Simulation summary

A surface Zn atom (bonded to 3 O, and to O of the adsorbate; 1.3 Å below the adsorbate-free surface's top heavy atom) beside the adsorbed product of the step O-ZnEt* + OH → O-Zn(OH)* + Et (earlier: ZnEt2 binds at O-H and loses Et as C2H6) on hydroxylated wurtzite ZnO(0001) (5.6 bridging OH/nm²) (adsorbate coverage of 0.92 per nm²) was studied in r2SCAN ΔSCF on r2SCAN+rVV10 geometries (remark: its lab check passed, but had no case like this; the slab has an unscreened polarization field; the product may have lower forms), where its final-state (screening) part of the Zn 2p3/2 shift (relative to the substrate's own line) equals 0.15 eV.